B19 IrW by LDA => density of states within about 0.2 eV of the Fermi level 0.599 states/eV per atom, mean Fermi velocity 6.020 10⁵ m/s
Ta3Sb [Pm-3n] by LDA => density of states within about 0.2 eV of the Fermi level 0.335 states/eV per atom
Cu3Sn [Pm-3m], on the lattice of Pt3Sn by PBE => density of states within about 0.2 eV of the Fermi level 0.355 states/eV per atom, mean Fermi velocity 9.900 10⁵ m/s
NiSc [Pm-3m], at 4 gigapascals by LDA => density of states within about 0.2 eV of the Fermi level 0.606 states/eV per atom, mean Fermi velocity 6.371 10⁵ m/s